{"compound": "beta-platinum dioxide", "system": "-1.5% strain applied along the [001] axis", "expt.": "unstrained PtO2 (α, P-3m1): highest zone-centre phonon = 560 cm⁻¹ (Eg, highest of Raman-active modes only, Raman scattering)", "method": "DFT-HSE06", "remark": "without LO-TO splitting", "highest zone-center phonon frequency [cm-1]": 779}
{"compound": "SrSn2Bi", "space_group": "P4/mmm", "method": "PET-MAD-S 1.6 (machine-learned potential)", "remark": "without LO-TO splitting", "highest zone-center phonon frequency [cm-1]": 137}